Simulation summary

When BaSr₂ZrTi₂O₉ (No. 164) is calculated with PBEsol (remark: doubtful: the cell and its end members may not have kept one structure), the energy of mixing from Ba3ZrTi2O9 and Sr3ZrTi2O9 in the P-3m1 structure is 3.998 meV/atom.